{"formula": "the reaction CH3CH(CH3)OH* → CH3CH(CH3)O* + H* on Ru(0001) precovered with 9.8 CO per nm²", "case": "1.02 nm² cell", "xc": "harmonic transition-state theory on optB88-vdW//rev-vdW-DF2", "remark": "the same calculation in rev-vdW-DF2 missed its lab check on clean surfaces' barriers; the barrier may be too high, as the path starts above the reactants' lowest state; any barrier to entering the layer is left out; may be too fast, as any rise to the separated fragments isn't counted", "log10 of the unblocked reaction probability per gas-surface encounter at 300 °C (no blocking by the layer)": -3.3}
{"formula": "elementary step Rh(acac)3* → Rh(CH₃C(O)CHC(CH₂)O)(acac)2* + H* on Rh(211) with 5.6 CO nm⁻² preadsorbed", "case": "1.78 nm² cell, acac: acetylacetonate", "xc": "harmonic transition-state theory on r2SCAN+rVV10//rev-vdW-DF2", "remark": "the same calculation in rev-vdW-DF2 missed its lab check on clean surfaces' barriers; any barrier to entering the layer is left out; the slab's lower magnetic state isn't used; may be too fast, as any rise to the separated fragments isn't counted", "log10 of the unblocked reaction probability per gas-surface encounter at 300 °C (no blocking by the layer)": 0.0}
{"formula": "SiHCl₃* → SiCl₃* + H* step on Si-terminated Mo₃Si(110) at a PF₃ precoverage of 3.7 nm⁻²", "case": "slab area 1.35 × 10⁻¹⁴ cm² per cell", "xc": "harmonic transition-state theory on optB88-vdW//rev-vdW-DF2", "remark": "the same calculation in rev-vdW-DF2 missed its lab check on clean surfaces' barriers; any barrier to entering the layer is left out; may be too fast, as any rise to the separated fragments isn't counted", "log10 of the unblocked reaction probability per gas-surface encounter at 300 °C (no blocking by the layer)": -2.4}
{"formula": "dissociation of adsorbed N₂ into 2 N adatoms on Mo(321) with NH preadsorbed at 12.6 nm⁻²", "case": "slab area 1.11 × 10⁻¹⁴ cm² per cell", "xc": "harmonic transition-state theory on optB88-vdW//rev-vdW-DF2", "remark": "the same calculation in rev-vdW-DF2 missed its lab check on clean surfaces' barriers; the barrier may be too high, as the path starts above the reactants' lowest state; the layer rearranges into a higher form than its reference, and a lower one may exist; any barrier to entering the layer is left out", "log10 of the unblocked reaction probability per gas-surface encounter at 300 °C (no blocking by the layer)": -5.2}
{"formula": "the reaction HCHO* → CH2* + O* on Ir(111) precovered with 7.8 Cl per nm²", "case": "1.03 nm² cell", "xc": "harmonic transition-state theory on rev-vdW-DF2", "remark": "this method missed its lab check on clean surfaces' barriers; the barrier may be too high, as the path starts above the reactants' lowest state; the search may have missed a lower arrangement of the layer; a lower path, on which other bonds change too, may exist", "log10 of the unblocked reaction probability per gas-surface encounter at 300 °C (no blocking by the layer)": -20.2}
{"formula": "reaction SiH2I2* → SiH2I* + I* on Si-terminated IrSi(011) (axes b < a < c) precovered with 2.5 CH2CHCH2 per nm²", "case": "slab area 1.57 × 10⁻¹⁴ cm² per cell", "xc": "harmonic transition-state theory on RPBE//rev-vdW-DF2", "remark": "any barrier to entering the layer is left out; the saddle is mainly another motion than the bond's breaking", "log10 of the unblocked reaction probability per gas-surface encounter at 300 °C (no blocking by the layer)": -22.2}
{"formula": "reaction AlH3(N(CH3)3)* → AlH3* + N(CH3)3* on Al/Sc-terminated Al3Sc(111) precovered with 5.2 I per nm²", "case": "slab area 1.16 × 10⁻¹⁴ cm² per cell", "xc": "harmonic transition-state theory on optB88-vdW//rev-vdW-DF2", "remark": "the same calculation in rev-vdW-DF2 missed its lab check on clean surfaces' barriers; no saddle was found on the path; may be too fast, as any rise to the separated fragments isn't counted", "log10 of the unblocked reaction probability per gas-surface encounter at 300 °C (no blocking by the layer)": -2.7}
{"formula": "reaction Co(iPr-amd)2* → Co(iPr-amd)* + iPr-amd* on Si-terminated CoSi2(111) precovered with 0.7 iPr-amd per nm²", "case": "1.49 nm² cell, iPr-amd: N,N'-diisopropylacetamidinate", "xc": "harmonic transition-state theory on RPBE//rev-vdW-DF2", "remark": "a lower path may have been missed; only an estimate, as no saddle converged; may be too fast, as any rise to the separated fragments isn't counted; may be bound too weakly, as this method favours another spin", "log10 of the unblocked reaction probability per gas-surface encounter at 300 °C (no blocking by the layer)": -48.6}
{"formula": "the reaction SiH2Cl2* → SiH2Cl* + Cl* on Ni/Si-terminated NiSi(111) precovered with 1.9 Me-amd per nm²", "case": "1.54 nm² cell, Me-amd: N,N'-dimethylacetamidinate", "xc": "harmonic transition-state theory on r2SCAN+rVV10//rev-vdW-DF2", "remark": "the same calculation in rev-vdW-DF2 missed its lab check on clean surfaces' barriers; the search may have missed a lower arrangement of the layer; getting through the layer probably has a higher barrier; an earlier saddle may be higher", "log10 of the unblocked reaction probability per gas-surface encounter at 300 °C (no blocking by the layer)": 0.0}
{"formula": "reaction Cu(P(CH3)3)(Cp)* → Cu(P(CH3)3)* + (Cp)* on Al-terminated θ-CuAl2(001) precovered with 6.6 CH3 per nm²", "case": "slab area 1.83 × 10⁻¹⁴ cm² per cell", "xc": "harmonic transition-state theory on r2SCAN+rVV10//rev-vdW-DF2", "remark": "the same calculation in rev-vdW-DF2 missed its lab check on clean surfaces' barriers; the saddle has no imaginary mode on a rigid slab; the surface itself rearranges; the layer rearranges into a higher form than its reference, and a lower one may exist; may be too fast, as any rise to the separated fragments isn't counted", "log10 of the unblocked reaction probability per gas-surface encounter at 300 °C (no blocking by the layer)": -4.2}
{"formula": "reaction SiCl4* → SiCl3* + Cl* on Si-terminated PtSi(011) (axes b < a < c) precovered with 3.8 PF3 per nm²", "case": "slab area 1.58 × 10⁻¹⁴ cm² per cell", "xc": "harmonic transition-state theory on RPBE//rev-vdW-DF2", "remark": "the layer has a lower arrangement that the search missed; the barrier may be too high, as the path starts above the reactants' lowest state; the surface itself rearranges; the layer rearranges into a higher form than its reference, and a lower one may exist; may be too fast, as any rise to the separated fragments isn't counted", "log10 of the unblocked reaction probability per gas-surface encounter at 300 °C (no blocking by the layer)": -25.4}
{"formula": "reaction Al(CH₃)₂Cl* → Al(CH₃)₂* + Cl* on Al/Ni-terminated NiAl(110) precovered with 7.5 Cl per nm²", "case": "slab area 0.94 × 10⁻¹⁴ cm² per cell", "xc": "harmonic transition-state theory on r2SCAN+rVV10//rev-vdW-DF2", "remark": "the same calculation in rev-vdW-DF2 missed its lab check on clean surfaces' barriers; no saddle was found on the path; may be too fast, as any rise to the separated fragments isn't counted", "log10 of the unblocked reaction probability per gas-surface encounter at 300 °C (no blocking by the layer)": -10.8}
{"formula": "AlH(CH₃)₂* dissociation to AlH(CH₃)* and CH₃* on the Al-terminated Al₃Ti(110) surface at a precoverage of 15.0 F nm⁻²", "case": "slab area 1.4 × 10⁻¹⁴ cm² per cell", "xc": "harmonic transition-state theory on rev-vdW-DF2", "remark": "this method missed its lab check on clean surfaces' barriers; the layer has a lower arrangement that the search missed; the barrier may be too high, as the path starts above the reactants' lowest state; the saddle has no imaginary mode on a rigid slab; the surface itself rearranges; the layer rearranges into a higher form than its reference, and a lower one may exist; may include a further rebuilding of the surface; the saddle is mainly another motion than the bond's breaking", "log10 of the unblocked reaction probability per gas-surface encounter at 300 °C (no blocking by the layer)": -12.5}
{"formula": "TaI₅* → TaI₄* + I* step on Si-terminated TaSi₂(101̄2) at a N(CH₃)₂ precoverage of 3.9 nm⁻²", "case": "slab area 1.53 × 10⁻¹⁴ cm² per cell", "xc": "harmonic transition-state theory on RPBE//rev-vdW-DF2", "remark": "the surface itself rearranges; may be too fast, as any rise to the separated fragments isn't counted", "log10 of the unblocked reaction probability per gas-surface encounter at 300 °C (no blocking by the layer)": -19.4}